Simulation summary

Crystal	Case	Functional	Remark	Reaction energy to form it from the gases CH4, H2O and H2 [eV]
CH3O adsorbed on Ru(0001) precovered with 1.3 dmbd per nm²	1.59 nm² cell, dmbd: 2,3-dimethylbutadiene	r2SCAN+rVV10//rev-vdW-DF2	the same calculation in rev-vdW-DF2 missed its lab check on clean surfaces	0.47